Relaxed structures from a DFT study of ZrAl3 (I4/mmm); D023 structure, in shear on (001) along [110]

They can include metastable forms, forms that only their symmetry keeps from distorting, and reference structures, such as a clean host or a free molecule. Many lattices were held, and may come from another functional.

The crystal (ZrAl3), relaxed in r2SCAN with its shear strain held at 1.4% and its other strains free:
{"group": "C2/m", "cell": {"a": 5.655, "b": 5.656, "c": 9.021, "beta": 107.46}, "sites": [["Al", "4e", 0.25, 0.25, 0], ["Al", "4h", 0, 0.2497, 0.5], ["Al", "4i", 0.125, 0.5, 0.2512], ["Zr", "4i", 0.1183, 0, 0.2374]]}

The crystal (ZrAl3), relaxed in r2SCAN with its shear strain held at 3.5% and its other strains free:
{"group": "C2/m", "cell": {"a": 5.656, "b": 5.658, "c": 8.974, "beta": 106.35}, "sites": [["Al", "4e", 0.25, 0.25, 0], ["Al", "4h", 0, 0.2494, 0.5], ["Al", "4i", 0.1242, 0.5, 0.2512], ["Zr", "4i", 0.1175, 0, 0.2374]]}

The crystal (ZrAl3), relaxed in r2SCAN with its shear strain held at 7% and its other strains free:
{"group": "C2/m", "cell": {"a": 5.655, "b": 5.663, "c": 8.913, "beta": 104.46}, "sites": [["Al", "4e", 0.25, 0.25, 0], ["Al", "4h", 0, 0.2487, 0.5], ["Al", "4i", 0.1226, 0.5, 0.2509], ["Zr", "4i", 0.1162, 0, 0.2372]]}

The crystal (ZrAl3), relaxed in r2SCAN with its shear strain held at 10.5% and its other strains free:
{"group": "C2/m", "cell": {"a": 5.657, "b": 5.671, "c": 8.876, "beta": 102.53}, "sites": [["Al", "4f", 0.25, 0.25, 0.5], ["Al", "4g", 0, 0.2482, 0], ["Al", "4i", 0.1206, 0.5, 0.7504], ["Zr", "4i", 0.1149, 0, 0.7372]]}

The crystal (ZrAl3), relaxed in r2SCAN with its shear strain held at 14% and its other strains free:
{"group": "C2/m", "cell": {"a": 5.658, "b": 5.683, "c": 8.857, "beta": 100.57}, "sites": [["Al", "4e", 0.25, 0.25, 0], ["Al", "4h", 0, 0.2477, 0.5], ["Al", "4i", 0.1182, 0.5, 0.25], ["Zr", "4i", 0.1132, 0, 0.237]]}

The crystal (ZrAl3), relaxed in r2SCAN with its shear strain held at 17.5% and its other strains free:
{"group": "C2/m", "cell": {"a": 5.661, "b": 5.696, "c": 8.862, "beta": 98.6}, "sites": [["Al", "4e", 0.25, 0.25, 0], ["Al", "4h", 0, 0.2473, 0.5], ["Al", "4i", 0.1155, 0.5, 0.2494], ["Zr", "4i", 0.1113, 0, 0.2368]]}

The crystal (ZrAl3), relaxed in r2SCAN with its shear strain held at 21% and its other strains free:
{"group": "C2/m", "cell": {"a": 5.688, "b": 5.712, "c": 8.851, "beta": 96.73}, "sites": [["Al", "4e", 0.25, 0.25, 0], ["Al", "4h", 0, 0.2479, 0.5], ["Al", "4i", 0.1042, 0.5, 0.2478], ["Zr", "4i", 0.1001, 0, 0.2345]]}

The crystal (ZrAl3), relaxed in r2SCAN with its shear strain held at 24.5% and its other strains free:
{"group": "C2/m", "cell": {"a": 5.736, "b": 5.714, "c": 8.854, "beta": 94.93}, "sites": [["Al", "4e", 0.25, 0.25, 0], ["Al", "4h", 0, 0.25, 0.5], ["Al", "4i", 0.0831, 0.5, 0.2435], ["Zr", "4i", 0.0797, 0, 0.2301]]}

The crystal (ZrAl3), relaxed in r2SCAN with its shear strain held at 19.25% and its other strains free:
{"group": "C2/m", "cell": {"a": 5.671, "b": 5.703, "c": 8.86, "beta": 97.65}, "sites": [["Al", "4f", 0.25, 0.25, 0.5], ["Al", "4g", 0, 0.2476, 0], ["Al", "4i", 0.1108, 0.5, 0.7484], ["Zr", "4i", 0.1068, 0, 0.7359]]}

The crystal (ZrAl3), relaxed in PBEsol with its shear strain held at 1.4% and its other strains free:
{"group": "C2/m", "cell": {"a": 5.639, "b": 5.64, "c": 9.005, "beta": 107.44}, "sites": [["Al", "4e", 0.25, 0.25, 0], ["Al", "4h", 0, 0.2497, 0.5], ["Al", "4i", 0.1246, 0.5, 0.2507], ["Zr", "4i", 0.1182, 0, 0.2374]]}

The crystal (ZrAl3), relaxed in PBEsol with its shear strain held at 3.5% and its other strains free:
{"group": "C2/m", "cell": {"a": 5.639, "b": 5.642, "c": 8.958, "beta": 106.33}, "sites": [["Al", "4e", 0.25, 0.25, 0], ["Al", "4h", 0, 0.2492, 0.5], ["Al", "4i", 0.1237, 0.5, 0.2506], ["Zr", "4i", 0.1173, 0, 0.2374]]}

The crystal (ZrAl3), relaxed in PBEsol with its shear strain held at 7% and its other strains free:
{"group": "C2/m", "cell": {"a": 5.639, "b": 5.647, "c": 8.897, "beta": 104.44}, "sites": [["Al", "4e", 0.25, 0.25, 0], ["Al", "4h", 0, 0.2485, 0.5], ["Al", "4i", 0.122, 0.5, 0.2505], ["Zr", "4i", 0.1159, 0, 0.2372]]}

The crystal (ZrAl3), relaxed in PBEsol with its shear strain held at 10.5% and its other strains free:
{"group": "C2/m", "cell": {"a": 5.641, "b": 5.656, "c": 8.86, "beta": 102.51}, "sites": [["Al", "4e", 0.25, 0.25, 0], ["Al", "4h", 0, 0.2478, 0.5], ["Al", "4i", 0.1199, 0.5, 0.2503], ["Zr", "4i", 0.1143, 0, 0.2371]]}

The crystal (ZrAl3), relaxed in PBEsol with its shear strain held at 14% and its other strains free:
{"group": "C2/m", "cell": {"a": 5.641, "b": 5.667, "c": 8.843, "beta": 100.54}, "sites": [["Al", "4e", 0.25, 0.25, 0], ["Al", "4h", 0, 0.247, 0.5], ["Al", "4i", 0.1172, 0.5, 0.2497], ["Zr", "4i", 0.1123, 0, 0.2368]]}

The crystal (ZrAl3), relaxed in PBEsol with its shear strain held at 17.5% and its other strains free:
{"group": "C2/m", "cell": {"a": 5.645, "b": 5.679, "c": 8.845, "beta": 98.58}, "sites": [["Al", "4e", 0.25, 0.25, 0], ["Al", "4h", 0, 0.2468, 0.5], ["Al", "4i", 0.1134, 0.5, 0.2489], ["Zr", "4i", 0.1092, 0, 0.2364]]}

The crystal (ZrAl3), relaxed in PBEsol with its shear strain held at 21% and its other strains free:
{"group": "C2/m", "cell": {"a": 5.677, "b": 5.694, "c": 8.832, "beta": 96.73}, "sites": [["Al", "4e", 0.25, 0.25, 0], ["Al", "4h", 0, 0.2472, 0.5], ["Al", "4i", 0.0996, 0.5, 0.2469], ["Zr", "4i", 0.0951, 0, 0.2333]]}

The crystal (ZrAl3), relaxed in PBEsol with its shear strain held at 24.5% and its other strains free:
{"group": "C2/m", "cell": {"a": 5.718, "b": 5.694, "c": 8.841, "beta": 94.9}, "sites": [["Al", "4e", 0.25, 0.25, 0], ["Al", "4h", 0, 0.2484, 0.5], ["Al", "4i", 0.0808, 0.5, 0.2437], ["Zr", "4i", 0.0765, 0, 0.2291]]}

The crystal (ZrAl3), relaxed in PBEsol with its shear strain held at 19.04% and its other strains free:
{"group": "C2/m", "cell": {"a": 5.655, "b": 5.686, "c": 8.844, "beta": 97.75}, "sites": [["Al", "4e", 0.25, 0.25, 0], ["Al", "4h", 0, 0.2467, 0.5], ["Al", "4i", 0.1085, 0.5, 0.248], ["Zr", "4i", 0.1044, 0, 0.2353]]}

The crystal (ZrAl3), relaxed in RPBE with its shear strain held at 1.4% and its other strains free:
{"group": "C2/m", "cell": {"a": 5.716, "b": 5.716, "c": 9.133, "beta": 107.43}, "sites": [["Al", "4e", 0.25, 0.25, 0], ["Al", "4h", 0, 0.2497, 0.5], ["Al", "4i", 0.1245, 0.5, 0.2504], ["Zr", "4i", 0.1182, 0, 0.2376]]}

The crystal (ZrAl3), relaxed in RPBE with its shear strain held at 3.5% and its other strains free:
{"group": "C2/m", "cell": {"a": 5.715, "b": 5.718, "c": 9.086, "beta": 106.32}, "sites": [["Al", "4e", 0.25, 0.25, 0], ["Al", "4h", 0, 0.2492, 0.5], ["Al", "4i", 0.1235, 0.5, 0.2503], ["Zr", "4i", 0.1174, 0, 0.2375]]}

The crystal (ZrAl3), relaxed in RPBE with its shear strain held at 7% and its other strains free:
{"group": "C2/m", "cell": {"a": 5.717, "b": 5.723, "c": 9.023, "beta": 104.43}, "sites": [["Al", "4e", 0.25, 0.25, 0], ["Al", "4h", 0, 0.2484, 0.5], ["Al", "4i", 0.1218, 0.5, 0.2502], ["Zr", "4i", 0.1159, 0, 0.2373]]}

The crystal (ZrAl3), relaxed in RPBE with its shear strain held at 10.5% and its other strains free:
{"group": "C2/m", "cell": {"a": 5.72, "b": 5.732, "c": 8.984, "beta": 102.5}, "sites": [["Al", "4f", 0.25, 0.25, 0.5], ["Al", "4g", 0, 0.2477, 0], ["Al", "4i", 0.1198, 0.5, 0.7499], ["Zr", "4i", 0.1142, 0, 0.7371]]}

The crystal (ZrAl3), relaxed in RPBE with its shear strain held at 14% and its other strains free:
{"group": "C2/m", "cell": {"a": 5.721, "b": 5.747, "c": 8.965, "beta": 100.55}, "sites": [["Al", "4e", 0.25, 0.25, 0], ["Al", "4h", 0, 0.2468, 0.5], ["Al", "4i", 0.1174, 0.5, 0.2496], ["Zr", "4i", 0.1124, 0, 0.2369]]}

The crystal (ZrAl3), relaxed in RPBE with its shear strain held at 17.5% and its other strains free:
{"group": "C2/m", "cell": {"a": 5.734, "b": 5.759, "c": 8.96, "beta": 98.62}, "sites": [["Al", "4e", 0.25, 0.25, 0], ["Al", "4h", 0, 0.2466, 0.5], ["Al", "4i", 0.1126, 0.5, 0.249], ["Zr", "4i", 0.1077, 0, 0.236]]}

The crystal (ZrAl3), relaxed in RPBE with its shear strain held at 21% and its other strains free:
{"group": "C2/m", "cell": {"a": 5.771, "b": 5.772, "c": 8.951, "beta": 96.78}, "sites": [["Al", "4e", 0.25, 0.25, 0], ["Al", "4h", 0, 0.2465, 0.5], ["Al", "4i", 0.0994, 0.5, 0.2472], ["Zr", "4i", 0.0941, 0, 0.2327]]}

The crystal (ZrAl3), relaxed in RPBE with its shear strain held at 24.5% and its other strains free:
{"group": "C2/m", "cell": {"a": 5.817, "b": 5.772, "c": 8.957, "beta": 94.96}, "sites": [["Al", "4e", 0.25, 0.25, 0], ["Al", "4h", 0, 0.2479, 0.5], ["Al", "4i", 0.0814, 0.5, 0.2445], ["Zr", "4i", 0.0762, 0, 0.2286]]}

The crystal (ZrAl3), relaxed in RPBE with its shear strain held at 19.04% and its other strains free:
{"group": "C2/m", "cell": {"a": 5.746, "b": 5.766, "c": 8.958, "beta": 97.79}, "sites": [["Al", "4f", 0.25, 0.25, 0.5], ["Al", "4g", 0, 0.2464, 0], ["Al", "4i", 0.1078, 0.5, 0.7481], ["Zr", "4i", 0.1031, 0, 0.7349]]}
